{"compound": "formation of cyclo[CH2CH2CH2CH2CH2CH2CH2CH]* and H* from cyclo[CH2CH2CH2CH2CH2CH2CH2CH2]* on the Rh(111) facet", "method": "r2SCAN+rVV10//rev-vdW-DF2", "remark": "not checked against measurements; the slab's lower magnetic state isn't used", "reaction energy for separately adsorbed reactants and products [eV]": -0.03}
{"compound": "a free-standing (011) film of 8 cation layers cut from polar orthorhombic (Pca21) HfO2", "system": "polar axis c, 1×2 cell, with 1 × (OH⁻ added on the positive face and H⁺ added on the negative face) per 74 Å² cell", "method": "r2SCAN+rVV10", "remark": "not checked against measurements; includes the effect of the field from its faces' net charge", "surface excess energy per unit area relative to the parent crystal and gaseous H2O at 0 K, averaged over both sides [J/m2]": 1.786, "relative energy (references: bulk monoclinic P21/c and free H2O, 0 K) [meV per cation]": 562.2}
{"compound": "intermediate in the aqueous cleavage of the Si-O bond of Si(OH)3-OH by H3PO4 with H3O⁺", "system": "3 further explicit waters, etchant at 1 mol/L, its parts already together, associative path; at this point: adduct", "method": "B3LYP-D4/C-PCM", "Si–O_LG distance (LG: leaving group) [Å]": 1.939}
{"compound": "an adlayer of atomic Si on Mo/Si-terminated tetragonal MoSi2(110)", "system": "1.25 nm² cell", "method": "r2SCAN+rVV10//rev-vdW-DF2", "remark": "not checked against measurements; at best metastable in rev-vdW-DF2", "average formation energy per adsorbate at a coverage of 15.2 nm⁻², relative to gas-phase SiH4 and H2 [eV]": -0.25, "average formation energy per adsorbate at a coverage of 16.0 nm⁻², relative to gas-phase SiH4 and H2 [eV]": -0.21, "average formation energy per adsorbate at a coverage of 16.8 nm⁻², relative to gas-phase SiH4 and H2 [eV]": -0.12}
{"compound": "chlorinated rutile TiO2(110), with 2.6 terminal Cl and 2.6 bridging Cl per nm²", "system": "surface Cl atom (bonded to Ti; level with the surface's top heavy atom; one of 3 alike)", "method": "HSE06 ΔSCF on r2SCAN+rVV10 geometries", "remark": "its lab check passed, but had no case like this", "Cl 2p3/2 BE (vs. E_vac, one-point calibration to experiment) [eV]": 204.22}
{"compound": "gold (Au)", "space_group": "Fm-3m, no. 225", "system": "Li substituting for Au at an intrinsic stacking fault (ISF) on (111)", "method": "r2SCAN (VASP)", "remark": "not checked against measurements", "ΔE_seg (site adjacent to the fault plane, nearest position, negative = segregation favored) [eV]": 0.025, "minimum segregation energy among sites near the fault, negative if attractive [eV]": 0.002}
{"compound": "isolated slab of 8 cation layers cleaved from bulk α-Al2O3 (corundum, R-3c) along the (01-12) plane", "system": "indexed with a = 4.8 Å, b = 4.8 Å, c = 13.0 Å, O adatoms in a peroxo configuration, 1 per 24 Å² cell on each face", "method": "r2SCAN+rVV10", "remark": "not checked against measurements", "cation layer 1 effective coordination number (layers numbered from the surface, mean of top and bottom)": 5.2, "cation layer 2 effective coordination number (layers numbered from the surface, mean of top and bottom)": 5.7, "cation layer 3 effective coordination number (layers numbered from the surface, mean of top and bottom)": 5.8, "cation layer 4 effective coordination number (layers numbered from the surface, mean of top and bottom)": 5.8}
{"compound": "MgCp2 adsorbed on β-Si3N4(0001) with 6.0 F and 6.0 NH per nm²", "system": "0.67 intact molecules per nm²", "method": "HSE06-D3//r2SCAN+rVV10", "remark": "not checked against measurements", "E_ads (negative for stable adsorption) [eV]": -0.56}
{"compound": "gas-phase reaction WO2F2 + NH3 → WO2F(NH2) + HF", "method": "ωB97M(2)//PBE0-D3(BJ)", "remark": "not checked against measurements", "molar enthalpy of reaction, Δ_rH_m, at 298 K [kJ/mol]": 31.5}
{"compound": "CHCC* → CH* + C2* on TiSi2(021) (C49, Si-term., a < c < b)", "method": "harmonic transition-state theory on RPBE//rev-vdW-DF2", "base-10 logarithm of the forward reaction rate constant in s⁻¹ at 200 °C": -3.4, "base-10 logarithm of the forward reaction rate constant in s⁻¹ at 300 °C": -0.6, "base-10 logarithm of the forward reaction rate constant in s⁻¹ at 400 °C": 1.5, "lg(k_rev/s⁻¹) at 300 °C, site-normalised, unit coverages": 0.0}
{"compound": "In2O3:Sn (Ia-3, [Sn] = 9.5×10²⁰ cm⁻³, 3.12% of In sites)", "system": "r2SCAN cell dimensions of the dopant-free crystal, periodic neutral dopants on 6-coordinate sites with O ligands, local point group -3, spin-orbit effects excluded", "method": "HSE06 on r2SCAN geometries", "remark": "not checked against measurements; another form is close in energy, and other methods may prefer it", "zone-folding-corrected Fermi velocity ratio vF(doped)/vF(undoped band)": 1.01, "spectral weight retained by the unfolded band at EF [%]": 98, "site-projected band weight on Sn (Fermi surface) [%]": 3.1, "pre-doping band weight on the replaced atom at EF [%]": 1.7}
{"compound": "the gas-phase dissociation SiCl2(thf)⁺ → SiCl2⁺ + THF", "system": "thf: tetrahydrofuran", "method": "ωB97M-V//ωB97X-D3(BJ)", "remark": "not checked against measurements", "dissociation energy at 0 K [eV]": 2.93}